Simulation summary

r2SCAN gives an unsupported nanowire of diameter 1.65 nm with its axis along [101̄0], made of Os in P6₃/mmc, no. 194 (72 atoms in one repeat length) an average bond length change upon relaxation from the ideal cut of -1.1 % and a largest center-to-center distance between atoms across the nanowire of 15.6 Å.

r2SCAN predicts that an unsupported nanowire of diameter 0.48 nm with its axis along [21̄1̄0], made of MoP in P6̄m2, no. 187 (4-atom Mo₂P₂ repeat unit) has an average bond length change upon relaxation from the ideal cut of 0.1 % and a largest center-to-center distance between atoms across the nanowire of 3.7 Å.

r2SCAN predicts that an unsupported nanowire of diameter 0.44 nm with its axis along [001], made of WSi₂ in I4/mmm, no. 139 (9-atom W₃Si₆ repeat unit) (remark: partly reconstructed from the ideal cut; magnetic here, unlike the bulk, perhaps spuriously) has an average bond length change upon relaxation from the ideal cut of -0.5 % and a largest center-to-center distance between atoms across the nanowire of 3.1 Å.